| crystal | case | method | V per cation [Å³] | c/a ratio | average internal parameter u |
|---|---|---|---|---|---|
| wurtzite Al0.67Sc0.33N with Hf on 12.5% of the cation sites and compensating vacancies on 4.17% of the cation sites | stress-free, one quasi-random Al24Sc16Hf6N48 cell | r²SCAN+rVV10 | 23.76 | 1.413 | 0.4281 |